{"formula": "CuAl2-type Ta2Ni", "sg": "I4/mcm", "case": "Pd substituting for Ni, 1 in 8", "xc": "HSE06", "density of states N(E) averaged over approximately EF ± 0.4 eV [states/eV per atom]": 0.669}
{"formula": "CoIr7", "sg": "Fm-3m, no. 225", "case": "Cu dopant on a Co site, 1-in-4 replacement", "xc": "r2SCAN", "length of lattice vector a [angstrom]": 7.642, "mean distance between the dopant and its 12 nearest neighbours [angstrom]": 2.717, "relative change in volume per atom [%]": 0.018}
{"formula": "Pt2Ru", "sg": "I4/mmm, no. 139", "case": "(001) surface, 11.7 Å thick", "xc": "rev-vdW-DF2", "remark": "doubtful: it includes the strain energy of another functional's geometry", "surface energy γ [J/m²]": 2.0}
{"formula": "Al2In3P3Sb2", "sg": "R3m, no. 160", "case": "(11-20) surface, 6.3 Å thick", "xc": "HSEsol", "theoretical smallest valence-to-conduction band gap at the same k-point [eV]": 0.890}
{"formula": "Mo3B2", "sg": "P4/mbm", "case": "Gd substituting for Mo (12-fold site), 1 in 18", "xc": "HSE06", "ΔE_sub [eV]": 3.3}
{"formula": "MgB2F8", "sg": "C2/m, no. 12", "case": "2D sheet, 2-layer slab", "xc": "mTASK", "remark": "doubtful: the result may have an error that comes from the set-up or the analysis", "theoretical energy gap [eV]": 11.2}
{"formula": "Cd9Al2Zn13O24", "sg": "P31m", "case": "middle pair", "xc": "r2SCAN+rVV10", "remark": "doubtful: the moment doesn't fit the electron count, so bands are partly filled on this k-mesh", "theoretical HOMO-LUMO gap [eV]": 0.000}
{"formula": "silver aluminum selenide", "sg": "P42/m, no. 84", "case": "(101) surface, 4.3 Å thick", "xc": "HSE06", "⟨dNN⟩ [angstrom]": 2.332, "film thickness t from the outermost nuclear positions [angstrom]": 3.008, "minimum atomic pair distance r_min [angstrom]": 2.217}